Zr5TiZn6 (space group Cmmm), (010) surface, 6.9 Å film by DFT (LDA) (remark: doubtful: it includes the strain energy of another functional's geometry) → surface formation energy 2.0 J/m2
TaVO5 (space group Pnma), Ru substituting for Ta, 1 in 4 by DFT-r2SCAN → lattice parameter a 11.84 Å, cell parameter along the b axis 5.528 Å, c 6.925 Å, ⟨d_NN⟩ (dopant site, 6-fold coordination) 1.918 Å, change in average atomic volume -2.036 %